Calculated properties

wurtzite GaN (space group P63mc), interstitial Pt, net spin 1 μB at charge +1 and 0 μB at charge 0
functional: HISS + one-dimensional multiphonon theory with HSE06 coupling
remark: other routes probably dominate; depends on where the coupling is taken; such values missed their lab check badly, and real capture can be far faster
direct multiphonon electron capture cross-section at 300 K, charge state +1: 1.5e-23 cm²

zinc-blende InP (space group F-43m), Au on In's site, net spin 2 μB at charge 0 and 1 μB at charge -1
functional: r2SCAN + one-dimensional multiphonon theory with HSE06 coupling
remark: the spin is unsure; from an extrapolated curve; other routes probably dominate; such values missed their lab check badly, and real capture can be far faster
σp (direct multiphonon, 300 K, q = -1): 2.8e-15 cm²

baddeleyite-type hafnium oxide, C interstitial defect (C_i), net spin moment: 1 μB for charge -3, 0 μB for charge -4, metastable defect configuration for charge -3
functional: DD-r2SCAN + one-dimensional multiphonon theory with HSE06 coupling
remark: one charge is never the lowest (negative U); the same atoms are lower as another defect; an unsure charge correction; other routes probably dominate; the repulsion is overstated; depends on where the coupling is taken; such values missed their lab check badly, and real capture can be far faster
direct multiphonon electron capture cross-section at 300 K, charge state -3: 5.1e-23 cm²

α-Al2O3 (space group R-3c), interstitial Au, net spin 1 μB at charge 0 and 0 μB at charge -1
functional: DD-r2SCAN + one-dimensional multiphonon theory with HSE06 coupling
remark: one charge is never the lowest (negative U); one vibration describes it poorly; depends on where the coupling is taken; such values missed their lab check badly, and real capture can be far faster
direct multiphonon electron capture cross-section at 300 K, charge state 0: 1.2e-21 cm²

β-silicon nitride, P substitutional on N (P_N), 3-fold Si-coordinated N site, mean distance 1.74 Å, total magnetic moment 0 μB for q = 0 and 1 μB for q = -1
functional: r2SCAN + one-dimensional multiphonon theory with HSE06 coupling
remark: one charge is never the lowest (negative U); from an extrapolated curve; such values missed their lab check badly, and real capture can be far faster
direct multiphonon electron capture cross-section at 300 K, charge state 0: 1.6e-17 cm²

4H-silicon carbide, Hg substitutional on Si (Hg_Si), at the h site of Si, total magnetic moment 3 μ_B for q = +1 and 2 μ_B for q = 0
functional: HISS + one-dimensional multiphonon theory with HSE06 coupling
remark: other routes probably dominate; such values missed their lab check badly, and real capture can be far faster
σp (direct multiphonon, 300 K, q = 0): 2.8e-19 cm²

zincblende SiGe, Mn interstitial defect (Mn_i), ordered compound, not a random alloy, M_tot(q = +2) = 5 μB, M_tot(q = +1) = 4 μB
functional: DD-r2SCAN + one-dimensional multiphonon theory with HSE06 coupling
remark: other routes probably dominate; such values missed their lab check badly, and real capture can be far faster
σp (direct multiphonon, 300 K, q = +1): 4.7e-17 cm²

monoclinic gallium oxide, W substitutional on Ga (W_Ga), 6-fold O-coordinated Ga site, mean distance 2.00 Å, total magnetic moment 2 μB for q = +1 and 3 μB for q = 0
functional: DD-r2SCAN + one-dimensional multiphonon theory with HSE06 coupling
remark: the carrier changes its orbital on the way; other routes probably dominate; such values missed their lab check badly, and real capture can be far faster
direct multiphonon electron capture cross-section at 300 K, charge state +1: 1.1e-13 cm²

alpha-quartz silica, B–vacancy complex (B_Si–v_O), net spin moment: 0 μB for charge +1, 1 μB for charge 0, metastable defect configuration for charge 0
functional: DD-r2SCAN + one-dimensional multiphonon theory with HSE06 coupling
remark: one vibration describes it poorly; from an extrapolated curve; near or past the s-wave limit, so it only shows fast capture; such values missed their lab check badly, and real capture can be far faster
direct multiphonon electron capture cross-section at 300 K, charge state +1: 3.4e-13 cm²

silicon, B–In complex (B_Si–In_Si), N↑ − N↓ equivalent to 1 μB at q = -1 and 0 μB at q = -2
functional: HSE06 + one-dimensional multiphonon theory
remark: the pair isn't bound at some charges; other routes probably dominate; such values missed their lab check badly, and real capture can be far faster
direct multiphonon electron capture cross-section at 300 K, charge state -1: 2.9e-19 cm²
direct multiphonon electron capture cross-section at 150 K, charge state -1: 1.2e-20 cm²
direct multiphonon electron capture cross-section at 450 K, charge state -1: 1.4e-18 cm²
Cn (300 K, direct multiphonon capture, defect charge q = -1 before capture): 6.1e-12 cm³/s
local Arrhenius activation energy of the electron-capture cross-section σn at about 300 K, trap charge -1 before capture: 0.11 eV

m-zirconia, F interstitial defect (F_i), net spin moment: 2 μB for charge +1, 1 μB for charge 0, metastable defect configuration for charge +1
functional: HISS + one-dimensional multiphonon theory with HSE06 coupling
remark: the same atoms are lower as another defect; the carrier changes its orbital on the way; the host also self-traps holes; from an extrapolated curve; near or past the s-wave limit, so it only shows fast capture; such values missed their lab check badly, and real capture can be far faster
σp (direct multiphonon, 300 K, q = 0): 3e-14 cm²

InGaZnO4 (space group P2/m), Au on Ga's site, with its cations ordered, net spin 0 μB at charge 0 and 1 μB at charge -1
functional: DD-r2SCAN + one-dimensional multiphonon theory with HSE06 coupling
remark: such values missed their lab check badly, and real capture can be far faster
direct multiphonon electron capture cross-section at 300 K, charge state 0: 2.6e-15 cm²